Within PET-MAD-S 1.6 (machine-learned potential), WMoO6 [P4mm] (+1.5% biaxial strain in the (001) plane) is found to have a V/N of 14.3 A^3/atom.
Within PBEsol, YRu2RhSi2 [Cmmm] (+1.12% shear strain between [100] and [001]) is found to have a DOS within ~0.2 eV of EF of 0.661 states/eV per atom, a strain energy Es of 0.717 meV atom⁻¹ and a shear stress of 1.317 GPa.
Within PBE, tetragonal NbO6Pb2Sn [P4/mmm] is found to have a formation energy per atom of -1.68 eV per atom.
rhombohedral Al3InO6 [R3] (+2.4% isotropic strain within the (0001) plane) was studied in PBEsol, where its unit-cell parameter a equals 5.083 Å, its c equals 13.13 Å, its density equals 4.947 g/cm³, its mean nearest-neighbor separation equals 1.925 Å, its smallest first-neighbour distance of indium equals 2.091 Å and its longest In bond length in the first coordination shell equals 2.303 Å.